Computed values

Crystal, Symmetry, System, Functional, E_vac − E_VBM [eV]
LaYV2O8, I-4m2, "(100) surface, 3.6 Å film", GGA-PBE, 6.85
orthorhombic antimony(III) telluride, "Pnma, No. 62", "two-dimensional (2D) nanosheet, 2 layers", PBE+D3(BJ), 4.61